* HfZr4SSe9 in Cm: DFT (LDA) (remark: doubtful: it includes the strain energy of another functional's geometry) mixing enthalpy with respect to Cm Hf5SSe9 and Cm Zr5SSe9 -1.476 meV atom⁻¹
* Hf2Zr3SSe9 in Cm: r2SCAN+rVV10 (remark: doubtful: it includes the strain energy of another functional's geometry) mixing enthalpy with respect to Cm Hf5SSe9 and Cm Zr5SSe9 0.117 meV atom⁻¹